r2SCAN meta-GGA predicts that TiTa2Ru8Al7 [Cmmm] has a ρ of 9.18 g/cm3, an E_compound − E_competing phases of -8 meV atom⁻¹ and a DOS at the Fermi level of 0.23 per eV per atom.

r2SCAN meta-GGA gives TaO₅As [#92] a net spin moment of 0.0 Bohr magnetons per atom.

r2SCAN meta-GGA predicts that CuPd₃ [#164] has a ρ of 11.22 g/cm3, an E_compound − E_competing phases of 15 meV atom⁻¹, an energy of cohesion of 4.09 eV/atom and a DOS at the Fermi level of 1.11 per eV per atom.

r2SCAN+rVV10 gives Cs₂S₆O₁₉ [#2] a volume per atom of 16 Å³ per atom.

r2SCAN meta-GGA predicts that In₁₀Nb₃Zr [#38] (slab: large) (remark: −0.99 eV on another face) has an E_ads(N) from r2SCAN of -1.84 eV.

r2SCAN+rVV10 gives Al₂In₂CsSb₃Te₂ [#115] a B0 of 36 GPa.

r2SCAN meta-GGA predicts that a (1 0 0)-oriented Sc₂CSe surface [#227] (remark: on (100), N next to Sc, H to C) has an energy of dissociatively adsorbed NH₃ with adjacent fragments, using the r²SCAN functional of -2.01 eV.

r2SCAN meta-GGA predicts that a (101̄1)-oriented TlZr₄C₂ surface [#194] has a γ_surf of 1.9 J/m^2.

r2SCAN meta-GGA predicts that ZnRu₄Si₃ [#123] has a calculated bandgap energy of 0.0 eV.

r2SCAN+rVV10 predicts that Th₃K₂As₃S₂ [#139] has a B0 of 59 GPa.

the study of doping limits (r2SCAN, against HSE06's band edges) predicts that Nb₂TaK₃O₉ [#156] has an upper limit of the Fermi level under n-type doping, measured down from the CBM of -0.90 eV.

r2SCAN+rVV10 predicts that a (1 1 0)-oriented La₃CTe surface [#221] has a WF of 2.8 eV.

r2SCAN meta-GGA gives In8W7Se15S7 [P3] a minimum swap energy ΔE_swap over pairs of unlike atoms of 8.74 eV.

r2SCAN meta-GGA gives AlNi₄Si₃ [#146] a ρ of 6.38 g/cm3, an E_compound − E_competing phases of 40 meV atom⁻¹ and a DOS at the Fermi level of 0.24 per eV per atom.

HSE06 hybrid DFT gives ordered Cs₁.₅Na₀.₅PtTe₃ [#12] a calculated direct band gap of 1.29 eV and a calculated band gap with SOC of 0.67 eV.

HSE06 hybrid DFT predicts that RhAl₂GaO₆ [#146] has a net spin moment of 0.0 Bohr magnetons per atom.